Computed values

When BaMgAlSn2 in I-4m2, #119 ([001]–[100] shear strain: +1.5%) is calculated with r²SCAN, the mean distance to the nearest neighbour is 3.022 Å, the shortest distance from Mg to its first shell of neighbours is 2.866 Å and the longest distance from Mg to its first shell of neighbours is 2.882 Å. We ran PET-OMAD-S (machine-learned potential) on In4Al3N6As in R3m, #160 and found that its elastic constant C44 is 40.62 GPa, its Poisson's ratio (Hill average) is 0.338, its Vickers hardness (empirical estimate) is 7.039 GPa, its longitudinal speed of sound in a polycrystal is 5.834 km/s, its transverse speed of sound in a polycrystal is 2.888 km/s and its elastic Debye temperature is 392.7 K. When Cu2CdPbS2Se2 in Fmm2, #42 is calculated with LDA, the density of states within about 0.2 eV of the Fermi level is 0.254 states/eV per atom. When Ag5Cu in Pmmm, #47 is calculated with MACE-MPA-0 (machine-learned potential) (remark: without LO-TO splitting), the highest zone-center phonon is 156 cm-1.